First-principles data

According to DFT-r2SCAN, trigonal Al3RhRu2 [P-3m1, No. 164] has a calculated VBM–CBM gap of 0.00 eV.
At the DFT-r2SCAN level, a neutral C-site vacancy (V_C) (next to 5 Hf and 1 Nb) in orthorhombic NbHf3C4 [Cmmm, No. 65] (32-atom cell) shows an avg. 1NN radial relaxation around the defect (+ outward, − inward) of 0.087 angstrom and a largest atomic shift in the host crystal of 0.139 angstrom.
According to SOGGA, a neutral Sr-site vacancy (V_Sr) in cubic Ag4PdSr [F-43m, No. 216] (24-atom cell, from the pure elements) (remark: doubtful: it includes the strain energy of another functional's geometry) has a formation enthalpy of 3.56 eV.
At the DFT-r2SCAN level, tetragonal Pd2Pt9Ti [P4/mmm, No. 123] shows a length of lattice vector a of 3.921 angstrom and a lattice parameter c of 11.80 angstrom.
At the DFT-PBEsol level, the monoclinic W4Ta2Ti(0 0 1) surface [C2/m, No. 12] (21.3 Å film) shows a N(E) within ~0.2 eV of E_F of 0.760 states/eV per atom.
According to DFT-PBEsol, trigonal Zn2LaAs2 [P-3m1, No. 164] (remark: without LO-TO splitting) has a maximum zone-center phonon frequency (no LO-TO splitting) of 205 1/cm.
At the DFT-HSE06 level, a (100) surface slab of AlAg (about 9 Å thick ({110} on the underlying cubic axes), with In for the outermost Al) shows a calculated VBM–CBM gap of 0.00 eV.
According to r2SCAN0, tetragonal GeS2 [P4_2/nmc, No. 137] has a calculated largest eigenvalue gap in the neighborhood of the Fermi level of 3.235 eV and a calculated E_gap (HOMO-LUMO) of 3.235 eV. Measurements on GeS2 (phase not stated) find a band gap of 3.4 eV.
According to DFT-r2SCAN, the (110) surface of Ti3GaO [Cmcm] (5.9 Å film) has an average nearest-neighbor distance of 2.126 angstrom, a film thickness measured between the outermost atomic centers of 4.864 angstrom and a shortest interatomic distance of 1.944 angstrom.
According to r2SCAN+rVV10, the tetragonal ZnAu2Ni(1 1 0) surface [P4mm, No. 99] (6.0 Å film) has a work function Φ of 5.00 eV.
At the DFT-HSE06 level, Ga substituting for Si in Ag2SiSeTe2 [Cm] (1 in 6) shows a calculated largest eigenvalue gap in the neighborhood of the Fermi level of 1.021 eV and a calculated E_gap (HOMO-LUMO) of 0.000 eV.
According to WC, the tetragonal Al2AgTi(1 0 0) surface [I-4m2, No. 119] (7.8 Å film) has a N(E) within ~0.2 eV of E_F of 1.013 states/eV per atom.